First-principles data

At the harmonic transition-state theory on RPBE//rev-vdW-DF2 level, the reaction RuO(dmbd)* → Ru(dmbd)* + O* on Ru(10-11) (dmbd: 2,3-dimethylbutadiene) (remark: the barrier may be far too high, as the path may not begin at the reactant's lowest pose) shows a base-10 logarithm of the forward reaction rate constant in s⁻¹ at 200 °C of 13.0, a base-10 logarithm of the forward reaction rate constant in s⁻¹ at 300 °C of 13.1, a base-10 logarithm of the forward reaction rate constant in s⁻¹ at 400 °C of 13.1 and a log10(k_rev/s⁻¹) at 300 °C, per site at unit coverages of 10.2.

At the harmonic transition-state theory on optB88-vdW//rev-vdW-DF2 level, the dissociation of adsorbed HCOOH into adsorbed CHOH and O on F-precovered Mo(110) (7.1 F atoms per nm²) (A = 1.12 nm²) (remark: the same calculation in rev-vdW-DF2 missed its lab check on clean surfaces' barriers; the layer rearranges into a higher form than its reference, and a lower one may exist; the barrier may be too high, as the path starts above the reactants' lowest state) shows a base-10 logarithm of the forward reaction rate constant in s⁻¹ at 200 °C of 8.8, a base-10 logarithm of the forward reaction rate constant in s⁻¹ at 300 °C of 9.5, a base-10 logarithm of the forward reaction rate constant in s⁻¹ at 400 °C of 10.1 and a log10(k_rev/s⁻¹) at 300 °C, per site at unit coverages of 2.8.

According to harmonic transition-state theory on optB88-vdW//rev-vdW-DF2, the reaction Hf(HN(CH3)2)(N(CH3)2)N* → Hf(N(CH3)2)N* + HN(CH3)2* on Hf/N-terminated HfN(100) (remark: the same calculation in rev-vdW-DF2 missed its lab check on barriers; the program warned about an electronic state) has a base-10 logarithm of the forward reaction rate constant in s⁻¹ at 200 °C of 5.1, a base-10 logarithm of the forward reaction rate constant in s⁻¹ at 300 °C of 6.3, a base-10 logarithm of the forward reaction rate constant in s⁻¹ at 400 °C of 7.1 and a log10(k_rev/s⁻¹) at 300 °C, per site at unit coverages of 8.6.

At the harmonic transition-state theory on optB88-vdW//rev-vdW-DF2 level, the reaction TiCpCl3* + SiH3* → TiCpCl2* + SiH3Cl* on Si-terminated C54-TiSi2(111) (remark: the same calculation in rev-vdW-DF2 missed its lab check on barriers; only an estimate, as no saddle converged) shows a log10 of the forward rate coefficient in s⁻¹ per surface site at 200 °C, for unit coverages of the reactants of 6.2, a log10 of the forward rate coefficient in s⁻¹ per surface site at 300 °C, for unit coverages of the reactants of 7.2 and a log10 of the forward rate coefficient in s⁻¹ per surface site at 400 °C, for unit coverages of the reactants of 7.8.

According to harmonic transition-state theory on rev-vdW-DF2, the reaction AlH(CH3)2Cl* + TiCl3* → Al(CH3)2Cl* + TiHCl3* on Al-terminated Al3Ti(110) (remark: this method missed its lab check on barriers; further bonds break past the saddle) has a log10 of the forward rate coefficient in s⁻¹ per surface site at 200 °C, for unit coverages of the reactants of 6.1, a log10 of the forward rate coefficient in s⁻¹ per surface site at 300 °C, for unit coverages of the reactants of 7.3 and a log10 of the forward rate coefficient in s⁻¹ per surface site at 400 °C, for unit coverages of the reactants of 8.2.

According to harmonic transition-state theory on optB88-vdW//rev-vdW-DF2, Rh(CH₂CHCH₂)₃* + H* → Rh(CH₂CHCH₂)₂* + CH₃CHCH₂* over Rh(111) at an H precoverage of 5.1 per nm² (A = 1.57 nm²) (remark: the same calculation in rev-vdW-DF2 missed its lab check on clean surfaces' barriers; a lower path, on which other bonds change too, may exist; only an estimate, as no saddle converged; may be too fast, as any rise to the separated fragments isn't counted) has a log10 of the forward rate coefficient in s⁻¹ per surface site at 200 °C, for unit coverages of the reactants of 7.9, a log10 of the forward rate coefficient in s⁻¹ per surface site at 300 °C, for unit coverages of the reactants of 8.8 and a log10 of the forward rate coefficient in s⁻¹ per surface site at 400 °C, for unit coverages of the reactants of 9.4.

According to harmonic transition-state theory on RPBE//rev-vdW-DF2, the reaction CH3C(CH2)(CH3)N* → CH3C(CH2)CH3* + N* on Si-terminated tetragonal MoSi2(112) (remark: the surface itself rearranges) has a base-10 logarithm of the forward reaction rate constant in s⁻¹ at 200 °C of 8.4, a base-10 logarithm of the forward reaction rate constant in s⁻¹ at 300 °C of 9.4, a base-10 logarithm of the forward reaction rate constant in s⁻¹ at 400 °C of 10.1 and a log10(k_rev/s⁻¹) at 300 °C, per site at unit coverages of 9.1.

At the harmonic transition-state theory on RPBE//rev-vdW-DF2 level, the surface reaction CH₃C(C)C(C)CH₃(ads) → 2 CH₃CC(ads) on Ru/Si-terminated RuSi(110) (CsCl structure) shows a base-10 logarithm of the forward reaction rate constant in s⁻¹ at 200 °C of -4.3, a base-10 logarithm of the forward reaction rate constant in s⁻¹ at 300 °C of -1.0, a base-10 logarithm of the forward reaction rate constant in s⁻¹ at 400 °C of 1.3 and a log10(k_rev/s⁻¹) at 300 °C, per site at unit coverages of 3.3.

At the harmonic transition-state theory on RPBE//rev-vdW-DF2 level, the dissociation of adsorbed SiH(CH₃)₃ into adsorbed Si(CH₃)₃ and H on F-precovered Ir(111) (11.6 F atoms per nm²) (A = 1.03 nm²) (remark: an adsorbed state may be short-lived; may be too fast, as any rise to the separated fragments isn't counted) shows a base-10 logarithm of the forward reaction rate constant in s⁻¹ at 200 °C of 2.1, a base-10 logarithm of the forward reaction rate constant in s⁻¹ at 300 °C of 3.7 and a base-10 logarithm of the forward reaction rate constant in s⁻¹ at 400 °C of 4.8.

At the harmonic transition-state theory on rev-vdW-DF2 level, the reaction of adsorbed Ta(CH₃O)₃N with adsorbed H to form adsorbed Ta(CH₃O)₂N and CH₃OH on the N-terminated (101̄1) surface of ε-TaN (remark: this method missed its lab check on barriers; the saddle is only one stage's, and another may be higher; DFT didn't follow the whole path) shows a log10 of the forward rate coefficient in s⁻¹ per surface site at 200 °C, for unit coverages of the reactants of -8.9, a log10 of the forward rate coefficient in s⁻¹ per surface site at 300 °C, for unit coverages of the reactants of -5.0, a log10 of the forward rate coefficient in s⁻¹ per surface site at 400 °C, for unit coverages of the reactants of -2.3 and a log10(k_rev/s⁻¹) at 300 °C, per site at unit coverages of 5.3.

According to harmonic transition-state theory on r2SCAN+rVV10//rev-vdW-DF2, the reaction iPr-dad* → CH3CH(CH3)NCHCHNC(CH3)CH3* + H* on Al/Co-terminated CoAl(110) (iPr-dad: 1,4-diisopropyl-1,4-diazabutadiene) (remark: the same calculation in rev-vdW-DF2 missed its lab check on barriers; the slab's lower magnetic state isn't used) has a base-10 logarithm of the forward reaction rate constant in s⁻¹ at 200 °C of 7.5, a base-10 logarithm of the forward reaction rate constant in s⁻¹ at 300 °C of 8.4, a base-10 logarithm of the forward reaction rate constant in s⁻¹ at 400 °C of 9.0, a log10(k_rev/s⁻¹) at 300 °C, per site at unit coverages of 5.5 and a log10 of the reactive sticking coefficient at 300 °C of 0.0.

According to harmonic transition-state theory on r2SCAN+rVV10//rev-vdW-DF2, SiHI_ads → SiH_ads + I_ads on silicon-terminated NbSi₂(101̄2) (remark: the same calculation in rev-vdW-DF2 missed its lab check on barriers; the saddle is mainly another motion than the bond's breaking) has a base-10 logarithm of the forward reaction rate constant in s⁻¹ at 200 °C of 6.8, a base-10 logarithm of the forward reaction rate constant in s⁻¹ at 300 °C of 7.8, a base-10 logarithm of the forward reaction rate constant in s⁻¹ at 400 °C of 8.5 and a log10(k_rev/s⁻¹) at 300 °C, per site at unit coverages of 1.0.